r²SCAN predicts that Sr2P4O12·6H2O (No. 2) has an effective mass of electrons (23° from the normal to the a–c plane) of 0.51 m₀, an electron effective mass at 13° from [01−1] of 0.52 m₀ and an effective electron mass at 15° to the a direction of 0.53 m₀.
r²SCAN predicts that MgSn(AsO4)2 (C2/m) has a volume per atom of 12 Å3/atom.
r²SCAN gives InRh2Y2 (No. 15) an interband imaginary permittivity ε″ at 3 eV of 13 and an interband imaginary permittivity ε″ at 5 eV of 6.5.
r2SCAN shifted to the HSE06 gap gives IrMgLiO4 (No. 74) a RI at 589 nm (along a) of 2.18, a refractive index n along [010] at λ = 589 nm of 2.45 and a refractive index n in the crystallographic c direction at λ = 589 nm of 2.93.